a slab model of the orthorhombic Pca21 ZrO2 (011) surface (free-standing, 4 cation layers) (bulk P ∥ c, 1×2 cell, 1 × (O²⁻ addition at the +P face, O²⁻ removal at the −P face) per 76 Å² cell, ±P as cut) was studied in PBEsol on r2SCAN+rVV10 geometries (remark: not checked against measurements; the film left that phase as it relaxed, and what it became depends on the search; rough, as the bare film leaves this phase), where its energy change from the bare film (per pair of charges put on the faces, negative if favorable) equals 2.177 eV.

Rhenium on the molybdenum sublattice at the γ_us configuration for (112) slip by 1/2[11-1] in Mo (molybdenum) (No. 229) was studied in r2SCAN, where its Bader charge of Re (on the site nearest the fault plane) equals -0.78 e, its distance from Re to its nearest atom (on the site nearest the fault plane) equals 2.659 Å, its Bader charge of Re (far from the fault) equals -0.83 e, its distance from Re to its nearest atom (far from the fault) equals 2.724 Å and its relaxation volume (far from the fault) equals -0.9 Å³.